{"compound": "monoclinic CsI6Li4Rb", "space_group": "C2/m, monoclinic", "method": "GGA-PBE", "mean bond length at the Cs site for 8-fold coordination [angstrom]": 3.952, "mean bond length at the Rb site for 8-fold coordination [angstrom]": 3.929}
{"compound": "monoclinic CsGa4Rb3S8", "space_group": "C2, monoclinic", "method": "r²SCAN", "mean bond length at the Cs site for 8-fold coordination [angstrom]": 3.654, "mean bond length at the Rb site for 8-fold coordination [angstrom]": 3.620}
{"compound": "monoclinic Ba4CsI12Rb3", "space_group": "Pm, monoclinic", "method": "GGA-PBEsol", "mean bond length at the Cs site for 8-fold coordination [angstrom]": 3.877, "mean bond length at the Rb site for 8-fold coordination [angstrom]": 3.794}